Calculated properties

RPBE ΔSCF on r²SCAN+rVV10 geometries predicts that a surface W atom (bonded to H and 10 W, and to C of the adsorbate; level with the adsorbate-free surface's top heavy atom; one of 2 alike) beside intact adsorbed tricarbonyl(1,3-cyclohexadiene)ruthenium on pristine W(110) (coverage 0.88 per nm²) (remark: its lab check passed, but had no case like this; partly dissociated, with a bond stretched by over 18%) has a core-level W 4f7/2 binding energy (from the Fermi level, calibrated to one measured line) of 31.17 eV and a core-level W 4f7/2 binding-energy shift (relative to the substrate's own line) of -0.22 eV.